Within DFT-LDA, Cd1 Mg5 O6 in R3, #146 (remark: doubtful: it includes the strain energy of another functional's geometry) is found to have an E_form of -2.6 eV/atom.
A sheet of Hf3ZrSe8 in P2/m (1 layer) was studied in PBE+D3(BJ), where its E_form equals -1.2 eV/atom.
A 2D slab of ordered MoSe₀.₅Te₁.₅ in Pm, #6 (1-layer slab) was studied in PBE+D3(BJ), where its E_form equals -0.3 eV/atom.
Al5 N6 Y1 in C2/m, #12 was studied in GGA-PBE, where its E_form equals -1.1 eV/atom.
As2 K2 Ni1 in Cmcm, #63 was studied in GGA-PBEsol, where its E_form equals -0.4 eV/atom.
ordered Mg₀.₂₅Cd₀.₅Zn₀.₂₅Te₀.₂₅S₀.₇₅ in P1, #1 was studied in PET-OMat-S (machine-learned potential), where its E_form equals -0.8 eV/atom.
ordered BaSnHf₁.₅Zr₀.₅O₆ in Cm, #8 was studied in GGA-PBEsol, where its E_form equals -3.0 eV/atom.
Cr3 N6 Nb2 Ta1 in P31m, #157 was studied in r²SCAN, where its E_form equals -0.8 eV/atom.